Computed values

Crystal, Symmetry, System, Functional, Remark, Result
Ti2N2S, Cmc21, -, optPBE-vdW, doubtful: it includes the strain energy of another functional's geometry, E_f -1.39 eV atom⁻¹
Ga7AlCd6Pt2Sr4, I-42m, -, PET-MAD-S 1.6 (machine-learned potential), -, E_f -0.44 eV atom⁻¹
Ca2Zn4Ga3Al, C222, "In substituting for Ga (5-fold site), 1 in 9", r²SCAN, -, substitution energy E_sub 0.40 eV
AlGa2NP2, Cm, "Zn-on-Ga substitution (site 1 of 4), substitution level 1/12", rev-vdW-DF2, doubtful: it includes the strain energy of another functional's geometry, substitution energy E_sub 0.61 eV